Simulation summary

Within HSEsol, the (100) face of Mo6 Nb1 W3 in P21/m, No. 11 (14.9 Å thick film) is found to have a computed bandgap of 0.0 eV.
The (001) face of O6 Si2 V1 in C2/c, No. 15 (7.5 Å thick film) was studied in HSE12s (remark: doubtful: the run may have ended in a false, metastable or unconverged electronic or spin state), where its computed bandgap equals 0.0 eV.
An isolated sheet of Bi1 Sb2 Sc1 Se6 in Cm, No. 8 (layer number N = 1) was studied in HISS, where its computed bandgap equals 1.5 eV.
Within HSE06 hybrid DFT, the (110) face of C2 Hf1 Ta1 in P4/nmm, No. 129 (9.0 Å thick film) is found to have a computed bandgap of 0.0 eV.